Calculated properties

GaInZnSe2STe in P1, No. 1; DD-RSH-CAM+SOC; calculated VBM–CBM gap 2.26 eV
WC-type zirconium monosulfide, +2% biaxial strain in the (10-10) plane, other dimensions held; hybrid DFT (HSE06); E(ε) − E(0) 15.65 meV per atom; average of the two in-plane principal stresses (tension taken as positive) 6.832 GPa
PdCo8 in I4/mmm, +3% biaxial strain in the (001) plane; DFT (PBEsol); volume per atom 11.2 A^3/atom
Ca2AsN3 in Cmc21, No. 36; PET-OMat-S (machine-learned potential); θD from the mean sound velocity 471.5 K
ScGeSbTe4 in R3m, No. 160; rVV10 (remark: without LO-TO splitting); ω_max(Γ) 223 cm⁻¹
Co2Fe3 in Fmmm, No. 69; SOGGA; calculated VBM–CBM gap 0.00 eV
Cu2LiSbS4 in I-42m, No. 121; SevenNet-l3i5 (machine-learned potential); shear modulus (VRH average) 16.56 GPa; Young's modulus (Voigt–Reuss–Hill average) 44.80 GPa; C11 61.66 GPa; C12 43.07 GPa; C13 44.61 GPa; C33 69.52 GPa
AlNiRuNb in F-43m, No. 216; hybrid DFT (HSE06); mean density of states in a window of roughly ±0.2 eV centred on EF 0.664 states/eV per atom; mean Fermi speed 4.085 10⁵ m/s; C11 183.7 GPa; C12 240.3 GPa; C44 101.1 GPa
KNO2 (potassium nitrite) in Cm, No. 8; hybrid DFT (HSE06); calculated lowest direct bandgap 4.666 eV
AuPdSrGe2 in F222, No. 22; DFT (LDA); volume per atom 19.7 A^3/atom
InZr3N in Pm-3m, No. 221; vdW-DF-cx; formation energy -1.06 eV/atom
MgYGaO4 in Imma; hybrid DFT (HSE06); calculated lowest direct bandgap 4.339 eV
CsKCd2SPo2 in Cm, +1.2% biaxial strain in the (001) plane; DFT (r2SCAN) (remark: without LO-TO splitting); ω_max(Γ) 304 cm⁻¹
GaTa2C in R-3m, No. 166; GAM; calculated VBM–CBM gap 0.00 eV
TiNbWN3 in P-6; DFT (PBEsol) (remark: without LO-TO splitting); ω_max(Γ) 597 cm⁻¹
BaRaSe2 in R-3m, No. 166; vdW-DF-cx; calculated lowest direct bandgap 2.135 eV